First-principles data

Within r2SCAN, SrLa2Co (R3m) is found to have a n(La 5d) per atom summed over filled states of 2.3, a band center ε_5d − EF of occupied La states of -1.52 eV, a n(La 4f) per atom summed over filled states of 0.2, a band center ε_4f − EF of occupied La states of -1.34 eV, a n(Co 3d) per atom summed over filled states of 8.0 and a band center ε_3d − EF of occupied Co states of -1.53 eV.
Within r2SCAN, Mg2AuGa (Fm-3m, #225) is found to have a n(Au 5d) per atom summed over filled states of 9.8, a band center ε_5d − EF of occupied Au states of -5.16 eV, a n(Ga 4s) per atom summed over filled states of 1.7, a band center ε_4s − EF of occupied Ga states of -6.37 eV, a n(Ga 4p) per atom summed over filled states of 3.3 and a band center ε_4p − EF of occupied Ga states of -2.99 eV.
Within r2SCAN, Sc4Zn3Ga (R-3m, #166) is found to have a n(Ga 4p) per atom summed over filled states of 3.0 and a band center ε_4p − EF of occupied Ga states of -2.27 eV.
C10H8Cl2F4Hg2O2 (P-1, #2) was studied in r2SCAN+rVV10, where its n(Hg 5d) per atom summed over filled states equals 9.8, its centre of gravity of the occupied Hg 5d states with respect to the top of the valence band equals -5.39 eV, its n(H 1s) per atom summed over filled states equals 0.7, its centre of gravity of the occupied H 1s states with respect to the top of the valence band equals -4.49 eV, its n(C 2p) per atom summed over filled states equals 2.6 and its centre of gravity of the occupied C 2p states with respect to the top of the valence band equals -4.69 eV.
V12IrSn3 (Pmmm, #47) was studied in r2SCAN, where its n(V 3d) per atom summed over filled states equals 4.0, its band center ε_3d − EF of occupied V states equals -1.56 eV, its n(Ir 5d) per atom summed over filled states equals 7.8, its band center ε_5d − EF of occupied Ir states equals -3.79 eV, its n(Sn 5s) per atom summed over filled states equals 1.3 and its band center ε_5s − EF of occupied Sn states equals -8.67 eV.
Within r2SCAN, La2Cu3InGe4 (P-4m2, #115) is found to have a n(In 5s) per atom summed over filled states of 1.0, a band center ε_5s − EF of occupied In states of -7.14 eV, a n(In 5p) per atom summed over filled states of 2.0, a band center ε_5p − EF of occupied In states of -4.66 eV, a n(Ge 4s) per atom summed over filled states of 1.4 and a band center ε_4s − EF of occupied Ge states of -8.89 eV.
NaAl(CN2)2 (Pbcn, #60) was studied in r2SCAN, where its n(Al 3p) per atom summed over filled states equals 1.0, its centre of gravity of the occupied Al 3p states with respect to the top of the valence band equals -5.80 eV, its n(C 2p) per atom summed over filled states equals 1.9, its centre of gravity of the occupied C 2p states with respect to the top of the valence band equals -4.83 eV, its n(N 2p) per atom summed over filled states equals 4.1 and its centre of gravity of the occupied N 2p states with respect to the top of the valence band equals -3.50 eV.
Within r2SCAN, Zr2BeP (P21/m, #11) is found to have a n(Zr 4d) per atom summed over filled states of 3.1, a band center ε_4d − EF of occupied Zr states of -1.90 eV, a n(P 3p) per atom summed over filled states of 3.5 and a band center ε_3p − EF of occupied P states of -4.47 eV.
Within r2SCAN, La12SnGe4S28 (P1) is found to have a n(La 5d) per atom summed over filled states of 1.7, a n(La 4f) per atom summed over filled states of 0.2, a centre of gravity of the occupied La 4f states with respect to the top of the valence band of -1.31 eV, a n(Sn 5s) per atom summed over filled states of 1.1, a centre of gravity of the occupied Sn 5s states with respect to the top of the valence band of -8.02 eV and a n(Sn 5p) per atom summed over filled states of 2.0.
CrF4 (C2/c) was studied in r2SCAN+U+rVV10, where its n(Cr 3d) per atom summed over filled states equals 3.7, its centre of gravity of the occupied Cr 3d states with respect to the top of the valence band equals -3.33 eV, its n(F 2p) per atom summed over filled states equals 5.5 and its centre of gravity of the occupied F 2p states with respect to the top of the valence band equals -3.33 eV.
ZrNbNi (P21/m, #11) was studied in r2SCAN, where its n(Zr 4d) per atom summed over filled states equals 3.1, its band center ε_4d − EF of occupied Zr states equals -2.08 eV, its n(Nb 4d) per atom summed over filled states equals 4.4, its band center ε_4d − EF of occupied Nb states equals -2.23 eV, its n(Ni 3d) per atom summed over filled states equals 8.8 and its band center ε_3d − EF of occupied Ni states equals -2.47 eV.
Within r2SCAN, Mg3MnPd6 (P21/m, #11) is found to have a n(Mn 3d) per atom summed over filled states of 5.4, a band center ε_3d − EF of occupied Mn states of -3.41 eV, a n(Pd 4d) per atom summed over filled states of 9.6 and a band center ε_4d − EF of occupied Pd states of -2.99 eV.
YMg9Au3 (C2/m, #12) was studied in r2SCAN, where its n(Y 4d) per atom summed over filled states equals 2.7, its band center ε_4d − EF of occupied Y states equals -1.30 eV, its n(Au 5d) per atom summed over filled states equals 9.8 and its band center ε_5d − EF of occupied Au states equals -5.14 eV.
CeFeRhSi2 (I-4m2) was studied in r2SCAN, where its n(Rh 4d) per atom summed over filled states equals 8.3, its band center ε_4d − EF of occupied Rh states equals -3.38 eV, its n(Si 3p) per atom summed over filled states equals 2.8 and its band center ε_3p − EF of occupied Si states equals -3.40 eV.
Within r2SCAN, Cu7Zn5 (Cm, #8) is found to have a n(Cu 3d) per atom summed over filled states of 9.8, a band center ε_3d − EF of occupied Cu states of -3.26 eV, a n(Zn 3d) per atom summed over filled states of 10 and a band center ε_3d − EF of occupied Zn states of -7.86 eV.
SrIr2Zn3 (Cmcm, #63) was studied in r2SCAN, where its n(Ir 5d) per atom summed over filled states equals 8.6, its band center ε_5d − EF of occupied Ir states equals -2.29 eV, its n(Zn 3d) per atom summed over filled states equals 10 and its band center ε_3d − EF of occupied Zn states equals -7.15 eV.